First-principles data

Crystal	Case	Method	Remark	Shortest Cu-Ni distance [Å]	Shortest Cu-Si distance [Å]	Bader charge of the Cu solute [e]	Expansion normal to the boundary, relative to the clean one [Å]
substitutional Cu (Si site) at the (101) twin boundary of NiSi in the MnP structure	number of solute atoms per unit GB area = 1.98 nm⁻²	r2SCAN	a lower structure may exist	2.47	2.51	0.05	-0.02